Rh3Si (Pnma)
functional: r²SCAN
unscreened plasma energy of free electrons: 3.31 eV
least unscreened plasma energy over polarisations: 2.85 eV
lowest plasmon: 21.32 eV
plasmonic quality −ε1/ε2 at 633 nm: 0.16
sunlight absorbed by an opaque piece: 35 %
daylight through a 10 nm film: 17 %

K2Tl3Cl5 (C2/m)
functional: r2SCAN + SOC
valence spin splitting: 0.00 meV
valence spin splitting coefficient α: 0.00 eV Å
conduction spin splitting: 0.00 meV
conduction spin splitting coefficient α: 0.00 eV Å

CaMgAg2 (R-3m)
functional: r²SCAN
quadrupole coupling size (Mg): 8.43 MHz
highest NQR line (Mg): 2.53 MHz
field gradient Vzz (Ag): 5.49 ×10²¹ V/m²
field gradient's asymmetry (Ag): 0.00

Cs5PaF9 (Cmc21)
functional: r²SCAN
other spins edge below the valence band top: 4.88 eV
other spins edge above the conduction band bottom: 0.48 eV

MnFePt6 (P4/mmm)
functional: r²SCAN
formation energy: -0.4 eV per atom

CuInCrS4 (Imma)
functional: r²SCAN
mean Bader basin volume (Cu): 14.1 Å³
mean Bader basin volume (In): 14.4 Å³
mean Bader basin volume (Cr): 9.7 Å³
mean Bader basin volume (S): 23.7 Å³

Zr2ON2 (P1)
functional: r²SCAN
electron mass (at 9° from [11−1]): 0.68 m_e
electron mass (at 27° from [101]): 0.70 m_e
electron mass (at 21° from the normal to the ac plane): 0.76 m_e

Ba3P2Se8 (P2_1/c)
functional: r2SCAN+rVV10
energy above hull: 7 meV/atom
cohesive energy: 4.03 eV/atom
density: 4.83 g/cm³

SrPd7Sn2P2 (C2/m)
functional: r²SCAN
formation energy: -0.6 eV per atom

K2CoSi3O8 (P1)
functional: r2SCAN+U shifted to the HSE06 gap
refractive index at 589 nm (at 59° from a): 1.59
refractive index at 589 nm (at 34° from a): 1.59
refractive index at 589 nm (at 46° from c): 1.60

Ra2UHfO6 (Fm-3m)
functional: r2SCAN+U
distance to the next valence band of its spin: 0.39 eV

Si (C2/m)
functional: r2SCAN + SOC
valence spin splitting: 0.00 meV
valence spin splitting coefficient α: 0.00 eV Å
conduction spin splitting: 0.00 meV
conduction spin splitting coefficient α: 0.00 eV Å

Y4CP (C2/c)
functional: r2SCAN+rVV10
elastic constant (C46): 2.5 GPa

CoPt5 (C2/m)
functional: r²SCAN
states at the Fermi level per eV per atom of its element (Co 3d): 1.19
states at the Fermi level per eV per atom of its element (Pt 5d): 0.90

WCo7 (P-6m2)
functional: r²SCAN
mean Bader charge (W): 0.65 e
mean Bader charge (Co): -0.09 e

Mg4B6O13 (I-43m)
functional: r²SCAN
shear modulus: 92.7 GPa
Young's modulus: 238 GPa
Poisson ratio: 0.28
density: 2.94 g/cm³
hydrostatic bulk modulus: 183 GPa
universal anisotropy index: 0.01

CaInSn2 (P4/mmm), 119Sn Mössbauer spectrum
functional: r²SCAN
isomer shift against CaSnO3 or SnO2 (Sn): 2.53 mm/s
quadrupole splitting (Sn): -1.27 mm/s
field gradient Vzz (Sn): 14.9 ×10²¹ V/m²
field gradient's asymmetry (Sn): 0.40

MgFe4Al8 (I4/mmm)
functional: r²SCAN
unscreened plasma energy of free electrons: 4.36 eV
least unscreened plasma energy over polarisations: 3.33 eV
lowest plasmon: 17.50 eV
plasmonic quality −ε1/ε2 at 633 nm: 0.00
sunlight absorbed by an opaque piece: 43 %
daylight through a 10 nm film: 29 %

NaAg2 (Fd-3m)
functional: r²SCAN
plasma frequency: 6.17 eV
rms Fermi velocity: 10.6 ×10⁵ m/s
resistivity times mean free path: 13.8 ×10⁻¹⁶ Ω m²

RhTeCl (C2/m)
functional: r2SCAN+rVV10
electrons per atom (filled shells, Cl 3p): 5.4
band centre from the valence band top (filled shells, Cl 3p): -4.14 eV

Ca2(O2)F2 (C2/m)
functional: r2SCAN shifted to the HSE06 gap
refractive index at long wavelengths: 1.59
electronic permittivity: 2.52
refractive index at 589 nm: 1.60
birefringence at long wavelengths: 0.115
birefringence at 589 nm: 0.120
Abbe number: 74

Mg4N2S (Cmcm)
functional: r²SCAN
quadrupole coupling size (S): 5.87 MHz
highest NQR line (S): 2.93 MHz

PbBiCu4FeS6 (Pmc2_1)
functional: r²SCAN
bulk modulus: 68 GPa

ScHfNi2Ga4 (Amm2)
functional: r²SCAN
field gradient Vzz (Sc): -1.51 ×10²¹ V/m²
field gradient's asymmetry (Sc): 0.66
quadrupole coupling size (Sc): 8.02 MHz
highest NQR line (Sc): 1.64 MHz
field gradient Vzz (Hf): -11.3 ×10²¹ V/m²
field gradient's asymmetry (Hf): 0.39